DFT results

With r2SCAN, we obtain for K<sub>2</sub>PbF<sub>4</sub> in Pbam a m<sub>e</sub>*[001] of 0.59 m₀, an electron effective mass along [100] of 0.92 m₀ and a m<sub>e</sub>*[010] of 2.9 m₀.

With r2SCAN+rVV10, we obtain for H<sub>2</sub>S (hydrogen sulphide) in Pbcm a mean Bader atomic volume of hydrogen of 6.3 Å3 and a mean Bader atomic volume of sulfur of 29.5 Å3.

Calculations on MgP<sub>2</sub> in Cmce with r2SCAN yield a mean atoms-in-molecules (AIM) charge on Mg of 1.64 e and a mean atoms-in-molecules (AIM) charge on P of -0.82 e.

Calculations on Y<sub>2</sub>Co<sub>2</sub>Zn in C2/c with r2SCAN yield a mean atoms-in-molecules (AIM) charge on Y of 1.49 e, a mean atoms-in-molecules (AIM) charge on Co of -1.17 e and a mean atoms-in-molecules (AIM) charge on Zn of -0.64 e.

Calculations on C<sub>2</sub>H<sub>10</sub>N<sub>2</sub>O<sub>12</sub>S<sub>4</sub>Zn<sub>3</sub> in C2/c with r2SCAN+rVV10 yield a hole DOS effective mass of 10 m₀, a valence band effective density of states N<sub>v</sub> at 300 K of 8.3e+20 cm^-3 and a VB1–VB2 splitting of 0.00 eV.

With r2SCAN shifted to the HSE06 gap, we obtain for ordered Hf<sub>0.5</sub>Zr<sub>0.5</sub>PdSn in Pm a long-wavelength index of refraction of 4.21, an electronic contribution to the dielectric constant of 17.7, a refractive index n (λ = 589 nm) of 4.77, a Δn(λ → ∞) of 0.001, a refractive-index anisotropy at 589 nm of 0.057 and a direct absorption edge (α = 1 μm⁻¹) of 1.48 eV.

With r2SCAN+rVV10, we obtain for K<sub>2</sub>NaGaP<sub>2</sub> in Ibam a Na NQCC (absolute value) of 3.06 MHz, a max. NQR freq. (Na) of 1.57 MHz, an electric field gradient (EFG) V<sub>zz</sub> at gallium nuclei of -0.094 ×10²¹ V/m², a η of the EFG at Ga of 0.77, a Ga NQCC (absolute value) of 0.391 MHz and a max. NQR freq. (Ga) of 0.214 MHz.

Calculations on RbZnSbCl6 in P312 with r2SCAN+rVV10 shifted to the HSE06 gap yield an ordinary refractive index at 589 nm of 1.95 and a refractive index along the c axis at 589 nm of 1.90.